- ErRuSi (Pnma, orthorhombic), (100) surface, outermost layer Er, subsurface Ru: DFT-r2SCAN isotropic part of the surface stress tensor (positive for tension) 2.3 N/m
- MgTi4N5 (Immm), (010) surface, ending in MgTi4N5 over MgTi4N5: DFT-r2SCAN isotropic part of the surface stress tensor (positive for tension) 3.8 N/m
- Au4In (C2/m, monoclinic), (001) surface, outermost layer half a plane of In, subsurface Au: DFT-r2SCAN isotropic part of the surface stress tensor (positive for tension) 1.1 N/m
- V6GaSi (Pm-3), (110) surface, ending in half a plane of V over 2 V and GaSi: DFT-r2SCAN isotropic part of the surface stress tensor (positive for tension) -0.3 N/m